DFT results

MgO, Sn-on-Mg substitution, neutral, 1e20 defects/cm³, 300 K, relaxation-time approximation
functional: r2SCAN + T-matrix and Boltzmann transport
remark: this method missed its lab check
frequency at which the cumulative κL reaches 50% of its total: 6.3 THz
phonon mean free path (MFP) at which cumulative κ reaches 50% of the total: 22 nm